According to r2SCAN meta-GGA, an isolated 0.89 nm thick (001) slab of Cu3Al intermetallic in Pmmn (with the a axis shorter than b, 8 atomic layers, both faces Al/Cu-terminated and cut 0.77 Å above the next Cu layer, 300 K, current along [100], by projection on atomic spheres) has a relative contribution of atomic layer 1 from the top (aluminum and copper) to the ballistic conductance of 10.0 %, a G_layer/G_total (ballistic, layer 2 from the top, Cu) of 15.9 %, a G_layer/G_total (ballistic, layer 3 from the top, Cu) of 14.2 % and a relative contribution of atomic layer 4 from the top (aluminum and copper) to the ballistic conductance of 9.8 %.
According to r2SCAN meta-GGA, an isolated 4.1 nm thick (001) slab of tantalum arsenide (TaAs) in I41md (28 atomic layers, unlike faces with the top one Ta-terminated, 300 K, current along the more conductive in-plane <100> axis, by projection on atomic spheres) (remark: the relaxation wasn't fully converged; magnetic here, unlike the bulk, perhaps spuriously; its moments are unsure) has a G_layer/G_total (ballistic, layer 19 from the top, Ta) of 3.9 %, a G_layer/G_total (ballistic, layer 20 from the top, As) of 0.6 %, a G_layer/G_total (ballistic, layer 21 from the top, Ta) of 4.0 %, a G_layer/G_total (ballistic, layer 22 from the top, As) of 1.0 %, a G_layer/G_total (ballistic, layer 23 from the top, Ta) of 5.7 % and a G_layer/G_total (ballistic, layer 24 from the top, As) of 0.9 %.
According to r2SCAN meta-GGA, an isolated 2.95 nm thick (001) slab of niobium arsenide (NbAs) in I41md (20 atomic layers, unlike faces with the top one Nb-terminated, with 8.3 F atoms/nm² adsorbed in an ordered layer on the top face, 300 K, current along the less conductive in-plane <100> axis, by projection on atomic spheres) has a ballistic conductance fraction on the F adatoms of 1.0 %, a G_layer/G_total (ballistic, layer 1 from the top, Nb) of 14.7 %, a G_layer/G_total (ballistic, layer 2 from the top, As) of 1.2 %, a G_layer/G_total (ballistic, layer 3 from the top, Nb) of 11.1 %, a G_layer/G_total (ballistic, layer 4 from the top, As) of 1.0 % and a G_layer/G_total (ballistic, layer 5 from the top, Nb) of 6.0 %.
At the r2SCAN meta-GGA level, an isolated 3.22 nm thick (010) slab of zirconium silicide (ZrSi2) in Cmcm (21 atomic layers, both faces Si-terminated and cut 2.14 Å above the next Zr layer, 300 K, current along [001], by projection on atomic spheres) shows a G_layer/G_total (ballistic, layer 7 from the top, Zr) of 6.0 %, a G_layer/G_total (ballistic, layer 8 from the top, Si) of 1.1 %, a G_layer/G_total (ballistic, layer 9 from the top, Si) of 1.1 %, a G_layer/G_total (ballistic, layer 10 from the top, Zr) of 6.3 %, a G_layer/G_total (ballistic, layer 11 from the top, Si) of 2.6 % and a G_layer/G_total (ballistic, layer 12 from the top, Zr) of 6.3 %.
At the r2SCAN meta-GGA level, a free-standing 1.24 nm thick (010) film of TiSi2 in Fddd (with a the shortest axis and c the longest, 18 atomic layers, both faces Si-terminated and cut 0.72 Å above the next Ti layer, with 4.9 F atoms/nm² adsorbed in an ordered layer on the top face, 300 K, current along [100], by projection on atomic spheres) shows a ballistic conductance fraction on the F adatoms of 0.6 %, a G_layer/G_total (ballistic, layer 1 from the top, Si) of 2.1 %, a G_layer/G_total (ballistic, layer 2 from the top, Ti) of 11.0 %, a G_layer/G_total (ballistic, layer 3 from the top, Si) of 1.4 %, a G_layer/G_total (ballistic, layer 4 from the top, Si) of 1.1 % and a G_layer/G_total (ballistic, layer 5 from the top, Ti) of 10.7 %.
According to r2SCAN meta-GGA, a free-standing [110] NW (diameter 0.96 nm) of Al3Zr intermetallic in I4/mmm (D023 structure, 24 atoms per repeat, as Al18Zr6, 300 K, current along the wire, by projection on atomic spheres) (remark: magnetic here, unlike the bulk, perhaps spuriously; functionals differ widely on its moments; another spin state competes) has a proportion of the total ballistic conductance G_bal on atoms with reduced coordination of 87.0 %.
According to r2SCAN meta-GGA, a free-standing [100] NW (diameter 0.82 nm) of PtAl2 intermetallic in Fm-3m (18 atoms per repeat, as Al12Pt6, 300 K, current along the wire, by projection on atomic spheres) has a proportion of the total ballistic conductance G_bal on atoms with reduced coordination of 83.0 %.
At the r2SCAN meta-GGA level, a free-standing [110] NW (diameter 0.93 nm) of TiAl intermetallic in P4/mmm (indices of the four-atom cell, 12 atoms per repeat, as Al6Ti6, 300 K, current along the wire, by projection on atomic spheres) (remark: a lower magnetic state may have been missed; magnetic here, unlike the bulk, perhaps spuriously) shows a proportion of the total ballistic conductance G_bal on atoms with reduced coordination of 85.0 %.